Simulation summary

Compound, Symmetry, System, Functional, Remark, Hole effective mass (harmonic mean over directions) [m0]
aluminum arsenate, "C2221, No. 20", biaxially strained by -3% in the (001) plane, LDA, -, 2.574
β-silicon nitride, "P63/m, No. 176", -2.4% uniaxial deformation along [0001], GGA-PBEsol, doubtful, 1.178